Compound & Symmetry & Case & Theory & Result & observed \\
\hline
AlTiN2 & R-3m & - & r²SCAN & bulk modulus 281 GPa & - \\
rhombohedral Ta2Au3Ag3Te8 & R3m & temperature: 300 & Boltzmann equation in PET-MAD, on a structure that the potential relaxed and DFT didn't & mean lattice thermal conductivity at 300 K by the Boltzmann equation in a learned potential 0.66 W/(m K); lattice thermal conductivity in its best direction at 300 K by the Boltzmann equation in a learned potential 0.69 W/(m K); lattice thermal conductivity in its worst direction at 300 K by the Boltzmann equation in a learned potential 0.65 W/(m K); ratio of the best direction's lattice thermal conductivity to the worst's at 300 K by the Boltzmann equation in a learned potential 1.06; mean lattice thermal conductivity with one isotope of each element at 300 K by the Boltzmann equation in a learned potential 0.66 W/(m K); mean width of the phonons, as a share of their frequency, at 300 K by the Boltzmann equation in a learned potential 4.43 % & - \\
monoclinic VMgN2 & P2/c & - & r²SCAN & bulk modulus 194 GPa & - \\
monoclinic VLiK2O4 & C2/m & - & HSE06 & theoretical band gap 5.7 eV & - \\
hexagonal aluminium diboride & P6/mmm & - & r²SCAN & density 3.19 g/cm³; cohesive energy 5.36 eV/atom; states at Fermi level 0.116 per eV per atom & density = 3.19 g/cm³ (hexagonal, X-ray) \\
MnFe5Si2 & P4/mmm & - & r²SCAN & volume 11 Å³/atom & - \\
rock-salt hafnium(III) nitride & - & compare: structure & RPBE & band gap in RPBE 0.00 eV & band gap = 0 eV (a metal, no gap) \\
tetragonal Gd2Ba2O5(102) surface & P4mm & - & r²SCAN & surface energy 0.6 J/m2 & - \\
NaSrHgBi & P42/mmc & - & phonons at Γ and the response to a field (r2SCAN+rVV10) & polar phonon's effective energy 8 meV & - \\
monoclinic ordered Sn0.5Ge0.5Te & Cm & temperature: 900, bands: hse06, carriers: holes, doping: 19 & AMSET without the carriers' screening of phonons (r2SCAN's bands fitted to HSE06's, with spin-orbit coupling) & share of polar phonons in the pure crystal's scattering of holes at 900 K 56 %; rate at which polar phonons scatter holes in the pure crystal at 900 K 65.3 per ps; Seebeck coefficient with 10¹⁹ holes per cm³ at 900 K by AMSET 382 μV/K & - \\
rhombohedral Ag2Li3F4 & R-3m & - & r²SCAN & volume 10 Å³/atom & - \\
BaPd2P2 & I4/mmm & - & r²SCAN & density 7.21 g/cm³; energy above competing phases 81 meV/atom; cohesive energy 4.22 eV/atom; states at Fermi level 0.38 per eV per atom & - \\